First-principles data

At the r2SCAN ΔSCF on r2SCAN+rVV10 geometries level, a surface Ta atom (bonded to 3 N, and to Cl of the adsorbate; level with the adsorbate-free surface's top heavy atom; one of 5 alike) beside reacted HfCl4 (split into Cl2Hf (on Ta) and 2 × Cl (on Ta)) on bare θ-TaN(0001), ending in Ta (coverage 1.12 per nm²) (remark: its lab check passed, but had no case like this; the surface is metastable, as it has a lower form; other products may be lower) shows a Ta 4f7/2 CLS relative to the substrate component of -0.75 eV, an initial-state component of the Ta 4f7/2 binding energy shift with respect to the substrate line of -0.32 eV and a screening component of the substrate-referenced tantalum 4f7/2 binding-energy shift of -0.43 eV.
At the ωB97X-D3(BJ) level, gaseous W(OSi(NH2)3)Cl4 shows a magnitude of the dipole moment of 7.65 D.
According to r2SCAN-D4//ωB97X-D3(BJ), the gas-phase oxidative addition CuCp + HCl → CuHCpCl (remark: the same calculation in ωB97M-V missed its lab check on activation energies) has a 298 K activation enthalpy for the triplet channel measured from the separated-reactant asymptote of 73.7 kJ/mol.
At the PBEsol ΔSCF on r2SCAN+rVV10 geometries level, a Ga atom (in C2H6Ga; bonded to 2 C, and to Br of the surface) of reacted GaMe3 (split into C2H6BrGa (with Br from the slab, with no bond to the surface) and CH3 (on Si)) on silicon (100) surface in the 2×1 reconstruction with one bromine atom bonded to each dimer atom (areal coverage of 0.85 per square nanometer) (remark: not checked against measurements; other products may be lower) shows a chemical shift of the Ga 2p3/2 binding energy referenced to Ga bonded to 3 C in trimethylgallium (TMG) vapor of -0.25 eV.